Relaxed structures from a DFT study of SiH3SiH2SiH2 adsorbed on Ni-terminated δ-Ni2Si(100) (axes b < a < c) precovered with 5.7 CO per nm²

They can include metastable forms and reference structures, such as a clean host or a free molecule. Learned potentials proposed many of the starting structures, and made any amorphous part.

A slab (C6H7Ni48O6Si27), relaxed in rev-vdW-DF2 with the first 32 atoms held:
94
Lattice="10.2355 0 0 -0.551 10.2207 0 0 0 25" pbc="T T F"
Ni 0.311 1.679 6
Ni 7.85 4.234 6
Ni 5.154 6.789 6
Ni 2.457 9.344 6
Ni 4.737 0.949 6.646
Ni 2.041 3.504 6.646
Ni 9.58 6.059 6.646
Ni 6.883 8.614 6.646
Si 9.008 0.055 6.872
Si 6.311 2.61 6.872
Si 3.615 5.165 6.872
Si 0.918 7.72 6.872
Si 2.542 1.332 7.232
Si -0.155 3.887 7.232
Si 7.384 6.443 7.232
Si 4.687 8.998 7.232
Ni 8.507 2.226 7.459
Ni 5.81 4.782 7.459
Ni 3.114 7.337 7.459
Ni 0.417 9.892 7.459
Ni 6.777 0.401 8.104
Ni 4.081 2.956 8.104
Ni 1.384 5.511 8.104
Ni 8.923 8.067 8.104
Ni 0.762 2.154 8.508
Ni 8.3 4.709 8.508
Ni 5.604 7.264 8.508
Ni 2.907 9.819 8.508
Ni 9.268 0.329 9.154
Ni 6.571 2.884 9.154
Ni 3.874 5.439 9.154
Ni 1.178 7.994 9.154
Si 4.991 1.235 9.308
Si 2.313 3.774 9.313
Si 9.847 6.342 9.29
Si 7.151 8.896 9.285
Si 8.763 2.481 9.746
Si 6.058 5.043 9.736
Si 3.355 7.602 9.745
Si 0.661 10.147 9.716
Ni 0.102 4.152 9.886
Ni 7.632 6.705 9.882
Ni 4.935 9.266 9.883
Ni 2.776 1.581 9.95
Ni 7.242 0.892 10.638
Ni 4.546 3.454 10.59
Ni 1.861 6 10.65
Ni 9.393 8.559 10.658
Ni 0.264 1.568 11.1
Ni 7.776 4.149 11.104
Ni 5.07 6.703 11.109
Ni 2.354 9.283 11.1
Ni 4.669 0.893 11.514
Ni 1.994 3.437 11.522
Ni 9.502 5.987 11.48
Ni 6.81 8.535 11.474
Si 6.23 2.514 12.088
Si 10.017 3.794 12.141
Si 3.523 5.077 12.126
Si 7.281 6.338 12.143
Si 0.815 7.598 12.107
Si 4.6 8.927 12.141
Si 8.345 10.163 12.102
Si 2.458 1.245 12.278
Ni 8.469 2.165 12.606
Ni 3.057 7.292 12.621
Ni 5.764 4.732 12.654
Ni 0.334 9.797 12.669
Ni 4.048 2.92 12.928
Ni 6.664 0.263 12.957
Ni 1.249 5.39 12.97
Ni 8.764 7.913 12.973
H 6.022 5.045 14.188
C 8.801 2.274 14.345
C 3.22 7.646 14.348
C 0.324 9.717 14.434
Si 3.103 1.923 14.627
C 0.813 5.285 14.678
C 8.353 7.547 14.653
C 5.995 10.213 14.699
Si 5.131 3.712 14.764
H 6.247 2.852 15.266
H 3.663 0.757 15.374
H 1.927 2.469 15.37
O 9.061 2.297 15.466
O 3.306 7.923 15.463
O 0.322 9.644 15.584
O 8.034 7.272 15.724
O 0.441 5.223 15.767
O 5.938 10.007 15.83
H 3.025 5.386 16.583
Si 4.349 4.734 16.74
H 5.358 5.733 17.201
H 4.238 3.638 17.75

A slab (C6H7Ni48O6Si27), relaxed in rev-vdW-DF2 with the first 32 atoms held:
94
Lattice="10.2355 0 0 -0.551 10.2207 0 0 0 25" pbc="T T F"
Ni 0.311 1.679 6
Ni 7.85 4.234 6
Ni 5.154 6.789 6
Ni 2.457 9.344 6
Ni 4.737 0.949 6.646
Ni 2.041 3.504 6.646
Ni 9.58 6.059 6.646
Ni 6.883 8.614 6.646
Si 9.008 0.055 6.872
Si 6.311 2.61 6.872
Si 3.615 5.165 6.872
Si 0.918 7.72 6.872
Si 2.542 1.332 7.232
Si -0.155 3.887 7.232
Si 7.384 6.443 7.232
Si 4.687 8.998 7.232
Ni 8.507 2.226 7.459
Ni 5.81 4.782 7.459
Ni 3.114 7.337 7.459
Ni 0.417 9.892 7.459
Ni 6.777 0.401 8.104
Ni 4.081 2.956 8.104
Ni 1.384 5.511 8.104
Ni 8.923 8.067 8.104
Ni 0.762 2.154 8.508
Ni 8.3 4.709 8.508
Ni 5.604 7.264 8.508
Ni 2.907 9.819 8.508
Ni 9.268 0.329 9.154
Ni 6.571 2.884 9.154
Ni 3.874 5.439 9.154
Ni 1.178 7.994 9.154
Si 4.997 1.228 9.301
Si 2.305 3.778 9.297
Si 9.842 6.342 9.296
Si 7.15 8.892 9.298
Si 8.765 2.48 9.737
Si 3.354 7.608 9.736
Si 0.655 10.142 9.733
Si 6.048 5.032 9.769
Ni 2.771 1.575 9.902
Ni 0.1 4.154 9.891
Ni 7.628 6.701 9.906
Ni 4.938 9.267 9.894
Ni 7.26 0.896 10.646
Ni 4.497 3.396 10.557
Ni 1.855 6.02 10.647
Ni 9.398 8.569 10.663
Ni 0.269 1.601 11.088
Ni 7.838 4.15 11.088
Ni 5.071 6.77 11.089
Ni 2.385 9.294 11.088
Ni 4.676 0.905 11.511
Ni 1.999 3.444 11.507
Ni 9.521 6.003 11.495
Ni 6.828 8.552 11.497
Si 6.237 2.503 12.096
Si 3.513 5.085 12.1
Si 0.819 7.62 12.128
Si 8.363 10.169 12.13
Si 2.497 1.288 12.21
Si -0.199 3.816 12.155
Si 7.299 6.352 12.191
Si 4.618 8.95 12.159
Ni 5.742 4.705 12.343
Ni 8.489 2.174 12.607
Ni 3.063 7.314 12.611
Ni 0.378 9.849 12.624
Ni 6.677 0.291 12.978
Ni 4.025 2.907 12.981
Ni 1.277 5.405 12.978
Ni 8.8 7.938 12.98
C 8.78 2.329 14.346
C 3.215 7.59 14.352
C 0.442 9.888 14.394
Si 5.205 4.098 14.494
C 6.56 0.045 14.727
C 0.991 5.284 14.72
C 8.503 7.634 14.698
Si 3.394 2.3 15.128
H 1.901 2.445 15.155
H 3.748 0.855 15.302
H 6.326 3.499 15.282
H 4.649 5.223 15.313
O 9.005 2.39 15.474
O 3.278 7.797 15.483
O 0.454 9.873 15.545
O 0.767 5.222 15.847
O 8.275 7.404 15.802
O 5.949 10.089 15.863
Si 3.818 3.144 17.329
H 3.197 4.486 17.507
H 5.259 3.197 17.706
H 3.117 2.15 18.198

A slab (C6H7Ni48O6Si27), relaxed in rev-vdW-DF2 with the first 32 atoms held:
94
Lattice="10.2355 0 0 -0.551 10.2207 0 0 0 25" pbc="T T F"
Ni 0.311 1.679 6
Ni 7.85 4.234 6
Ni 5.154 6.789 6
Ni 2.457 9.344 6
Ni 4.737 0.949 6.646
Ni 2.041 3.504 6.646
Ni 9.58 6.059 6.646
Ni 6.883 8.614 6.646
Si 9.008 0.055 6.872
Si 6.311 2.61 6.872
Si 3.615 5.165 6.872
Si 0.918 7.72 6.872
Si 2.542 1.332 7.232
Si -0.155 3.887 7.232
Si 7.384 6.443 7.232
Si 4.687 8.998 7.232
Ni 8.507 2.226 7.459
Ni 5.81 4.782 7.459
Ni 3.114 7.337 7.459
Ni 0.417 9.892 7.459
Ni 6.777 0.401 8.104
Ni 4.081 2.956 8.104
Ni 1.384 5.511 8.104
Ni 8.923 8.067 8.104
Ni 0.762 2.154 8.508
Ni 8.3 4.709 8.508
Ni 5.604 7.264 8.508
Ni 2.907 9.819 8.508
Ni 9.268 0.329 9.154
Ni 6.571 2.884 9.154
Ni 3.874 5.439 9.154
Ni 1.178 7.994 9.154
Si 4.999 1.233 9.268
Si 2.307 3.782 9.309
Si 7.146 8.894 9.275
Si 9.848 6.344 9.357
Si 8.761 2.488 9.717
Si 6.064 5.043 9.711
Si 3.37 7.594 9.734
Si 0.659 10.165 9.72
Ni 2.786 1.606 9.894
Ni 0.091 4.171 9.886
Ni 7.658 6.711 9.895
Ni 4.94 9.27 9.864
Ni 4.557 3.452 10.648
Ni 1.868 5.952 10.646
Ni 7.263 0.913 10.658
Ni 9.339 8.581 10.707
Ni 0.248 1.593 11.101
Ni 7.782 4.155 11.069
Ni 5.099 6.702 11.082
Ni 2.431 9.335 11.07
Ni 4.691 0.899 11.458
Ni 1.972 3.452 11.531
Ni 6.803 8.582 11.474
Ni 9.527 6.039 11.704
Si 0.944 7.716 11.766
Si 8.921 0.012 12.104
Si 6.225 2.512 12.089
Si 9.975 3.781 12.091
Si 3.567 5.045 12.092
Si 7.248 6.322 12.095
Si 4.604 8.934 12.12
Si 2.474 1.247 12.16
Ni 3.09 7.244 12.544
Ni 5.77 4.712 12.645
Ni 0.371 9.798 12.62
Ni 8.455 2.198 12.657
Ni 6.629 0.313 12.98
Ni 4.006 2.8 12.97
Ni 1.347 5.357 13.178
Ni 8.477 8.011 13.189
Si 9.69 6.229 13.998
H 3.536 7.67 13.996
H 0.636 0.104 14.057
C 8.591 2.347 14.416
C 6.03 4.808 14.394
H 9.596 7.786 14.4
C 7.225 8.011 14.446
C 1.407 4.184 14.503
Si 1.99 7.186 14.568
C 6.27 0.325 14.713
C 3.994 2.615 14.728
Si 1.198 9.39 14.881
H 2.925 0.057 15.137
H 9.022 5.495 15.115
O 6.512 7.81 15.329
O 1.286 3.509 15.429
O 6.194 4.818 15.533
O 8.655 2.412 15.564
O 6.026 0.348 15.837
O 4.037 2.529 15.874
H 2.46 6.601 15.87
H 0.321 9.421 16.099

A slab (C6H7Ni48O6Si27), relaxed in rev-vdW-DF2 with the first 32 atoms held:
94
Lattice="10.2355 0 0 -0.551 10.2207 0 0 0 25" pbc="T T F"
Ni 0.311 1.679 6
Ni 7.85 4.234 6
Ni 5.154 6.789 6
Ni 2.457 9.344 6
Ni 4.737 0.949 6.646
Ni 2.041 3.504 6.646
Ni 9.58 6.059 6.646
Ni 6.883 8.614 6.646
Si 9.008 0.055 6.872
Si 6.311 2.61 6.872
Si 3.615 5.165 6.872
Si 0.918 7.72 6.872
Si 2.542 1.332 7.232
Si -0.155 3.887 7.232
Si 7.384 6.443 7.232
Si 4.687 8.998 7.232
Ni 8.507 2.226 7.459
Ni 5.81 4.782 7.459
Ni 3.114 7.337 7.459
Ni 0.417 9.892 7.459
Ni 6.777 0.401 8.104
Ni 4.081 2.956 8.104
Ni 1.384 5.511 8.104
Ni 8.923 8.067 8.104
Ni 0.762 2.154 8.508
Ni 8.3 4.709 8.508
Ni 5.604 7.264 8.508
Ni 2.907 9.819 8.508
Ni 9.268 0.329 9.154
Ni 6.571 2.884 9.154
Ni 3.874 5.439 9.154
Ni 1.178 7.994 9.154
Si 7.136 8.88 9.194
Si 5.002 1.243 9.341
Si 2.314 3.783 9.336
Si 9.847 6.339 9.331
Si 8.753 2.493 9.723
Si 6.057 5.042 9.709
Si 3.368 7.593 9.734
Si 0.676 10.173 9.718
Ni 2.804 1.612 9.926
Ni 0.097 4.165 9.877
Ni 7.651 6.698 9.891
Ni 4.931 9.279 9.852
Ni 1.874 5.962 10.647
Ni 7.23 0.936 10.698
Ni 4.551 3.465 10.67
Ni 9.378 8.552 10.652
Ni 0.302 1.661 11.066
Ni 7.767 4.166 11.067
Ni 5.074 6.682 11.085
Ni 2.454 9.349 11.062
Ni 6.81 8.575 11.362
Ni 4.779 0.862 11.579
Ni 1.966 3.5 11.571
Ni 9.508 6.045 11.638
Si 0.941 7.718 11.798
Si 9.014 0.064 11.902
Si 6.239 2.557 12.094
Si 9.96 3.811 12.087
Si 3.547 5.061 12.145
Si 7.259 6.368 12.122
Si 4.619 8.862 12.093
Si 2.533 1.28 12.188
Ni 8.454 2.181 12.624
Ni 3.076 7.249 12.568
Ni 0.412 9.835 12.57
Ni 5.774 4.755 12.681
Ni 4.021 2.847 12.992
Ni 8.387 8.221 13.122
Ni 1.203 5.496 13.198
Ni 6.342 10.096 13.193
Si 9.463 6.352 13.918
H 0.605 0.17 13.985
H 3.461 7.734 14.032
C 6.894 8.515 14.208
C 8.576 2.352 14.386
C 5.981 4.896 14.437
H 9.286 7.883 14.432
C 1.254 4.326 14.527
Si 1.923 7.262 14.574
C 6.232 0.533 14.716
C 3.875 2.746 14.748
Si 1.086 9.448 14.882
H 8.816 5.577 15.02
O 6.414 7.994 15.146
H 2.791 0.115 15.231
O 8.631 2.473 15.53
O 1.138 3.663 15.461
O 6.088 4.946 15.581
O 5.874 0.78 15.777
O 3.81 2.737 15.897
H 2.356 6.674 15.888
H 0.134 9.46 16.041

A slab (C6H7Ni48O6Si27), relaxed in rev-vdW-DF2 with the first 32 atoms held:
94
Lattice="10.2355 0 0 -0.551 10.2207 0 0 0 25" pbc="T T F"
Ni 0.311 1.679 6
Ni 7.85 4.234 6
Ni 5.154 6.789 6
Ni 2.457 9.344 6
Ni 4.737 0.949 6.646
Ni 2.041 3.504 6.646
Ni 9.58 6.059 6.646
Ni 6.883 8.614 6.646
Si 9.008 0.055 6.872
Si 6.311 2.61 6.872
Si 3.615 5.165 6.872
Si 0.918 7.72 6.872
Si 2.542 1.332 7.232
Si -0.155 3.887 7.232
Si 7.384 6.443 7.232
Si 4.687 8.998 7.232
Ni 8.507 2.226 7.459
Ni 5.81 4.782 7.459
Ni 3.114 7.337 7.459
Ni 0.417 9.892 7.459
Ni 6.777 0.401 8.104
Ni 4.081 2.956 8.104
Ni 1.384 5.511 8.104
Ni 8.923 8.067 8.104
Ni 0.762 2.154 8.508
Ni 8.3 4.709 8.508
Ni 5.604 7.264 8.508
Ni 2.907 9.819 8.508
Ni 9.268 0.329 9.154
Ni 6.571 2.884 9.154
Ni 3.874 5.439 9.154
Ni 1.178 7.994 9.154
Si 5 1.239 9.294
Si 2.308 3.791 9.325
Si 9.849 6.343 9.309
Si 7.151 8.899 9.29
Si 8.751 2.475 9.744
Si 6.067 5.039 9.724
Si 3.365 7.59 9.734
Si 0.661 10.152 9.734
Ni 2.777 1.61 9.901
Ni 0.089 4.15 9.891
Ni 7.639 6.708 9.889
Ni 4.931 9.27 9.872
Ni 4.582 3.45 10.647
Ni 7.238 0.896 10.66
Ni 1.863 6.004 10.66
Ni 9.38 8.579 10.66
Ni 0.224 1.566 11.132
Ni 7.771 4.144 11.093
Ni 5.105 6.699 11.082
Ni 2.385 9.25 11.079
Ni 4.651 0.883 11.486
Ni 1.933 3.452 11.54
Ni 9.516 5.985 11.518
Ni 6.792 8.555 11.476
Si 2.447 1.215 12.145
Si 9.95 3.785 12.136
Si 3.548 5.06 12.063
Si 7.297 6.358 12.142
Si 0.817 7.604 12.067
Si 4.593 8.916 12.124
Si 6.199 2.476 12.175
Si 8.327 10.162 12.174
Ni 8.443 2.152 12.63
Ni 5.768 4.705 12.629
Ni 3.069 7.259 12.583
Ni 0.363 9.798 12.632
Ni 3.902 2.816 12.94
Ni 6.614 0.263 12.974
Ni 8.75 7.952 12.972
Ni 1.267 5.312 13.071
H 8.432 2.825 14.081
C 3.424 7.444 14.31
C 0.768 9.653 14.347
Si 2.481 3.76 14.438
C 6.025 4.826 14.377
H 3.724 2.554 14.463
C 0.722 5.932 14.633
C 6.218 0.133 14.693
C 8.276 7.842 14.672
H 9.062 0.453 15.123
Si 9.075 1.933 15.242
H 3.195 4.685 15.384
O 3.681 7.537 15.428
O 1.079 9.474 15.443
O 6.222 4.875 15.511
O 0.436 6.312 15.682
O 5.903 0.044 15.797
O 7.894 7.785 15.757
Si 0.945 2.743 15.921
H 8.051 2.307 16.268
H 1.602 1.635 16.681
H 0.635 3.837 16.892

A slab (C6Ni48O6Si24), relaxed in rev-vdW-DF2 with the first 32 atoms held:
84
Lattice="10.2355 0 0 -0.551 10.2207 0 0 0 25" pbc="T T F"
Ni 0.311 1.679 6
Ni 7.85 4.234 6
Ni 5.154 6.789 6
Ni 2.457 9.344 6
Ni 4.737 0.949 6.646
Ni 2.041 3.504 6.646
Ni 9.58 6.059 6.646
Ni 6.883 8.614 6.646
Si 9.008 0.055 6.872
Si 6.311 2.61 6.872
Si 3.615 5.165 6.872
Si 0.918 7.72 6.872
Si 2.542 1.332 7.232
Si -0.155 3.887 7.232
Si 7.384 6.443 7.232
Si 4.687 8.998 7.232
Ni 8.507 2.226 7.459
Ni 5.81 4.782 7.459
Ni 3.114 7.337 7.459
Ni 0.417 9.892 7.459
Ni 6.777 0.401 8.104
Ni 4.081 2.956 8.104
Ni 1.384 5.511 8.104
Ni 8.923 8.067 8.104
Ni 0.762 2.154 8.508
Ni 8.3 4.709 8.508
Ni 5.604 7.264 8.508
Ni 2.907 9.819 8.508
Ni 9.268 0.329 9.154
Ni 6.571 2.884 9.154
Ni 3.874 5.439 9.154
Ni 1.178 7.994 9.154
Si 4.998 1.233 9.321
Si 2.311 3.779 9.32
Si 9.849 6.34 9.3
Si 7.149 8.898 9.3
Si 8.758 2.481 9.734
Si 3.354 7.602 9.734
Si 0.649 10.138 9.745
Si 6.041 5.026 9.795
Ni 2.765 1.567 9.907
Ni 0.103 4.152 9.894
Ni 7.631 6.703 9.893
Ni 4.939 9.269 9.895
Ni 4.485 3.383 10.515
Ni 7.242 0.938 10.677
Ni 1.896 6.005 10.678
Ni 9.393 8.563 10.664
Ni 0.246 1.602 11.08
Ni 7.87 4.158 11.079
Ni 5.074 6.805 11.081
Ni 2.382 9.277 11.08
Ni 4.675 0.882 11.53
Ni 1.979 3.437 11.529
Ni 9.532 6.005 11.497
Ni 6.834 8.561 11.497
Si 0.824 7.612 12.142
Si 8.354 10.176 12.141
Si 2.492 1.278 12.209
Si 6.213 2.508 12.21
Si -0.204 3.814 12.163
Ni 5.75 4.718 12.219
Si 3.519 5.061 12.211
Si 7.316 6.369 12.173
Si 4.618 8.943 12.163
Ni 8.482 2.182 12.632
Ni 3.069 7.311 12.634
Ni 0.369 9.844 12.596
Ni 4.01 2.881 12.859
Ni 6.672 0.279 13.002
Ni 1.271 5.397 13.002
Ni 8.811 7.945 12.986
C 0.535 10.049 14.345
C 8.698 2.385 14.378
C 3.229 7.569 14.378
C 1.015 5.232 14.747
C 8.604 7.697 14.727
C 6.002 10.2 14.744
O 8.838 2.501 15.514
O 3.309 7.744 15.512
O 0.631 10.177 15.485
O 0.843 5.118 15.878
O 8.463 7.517 15.854
O 5.927 9.987 15.871
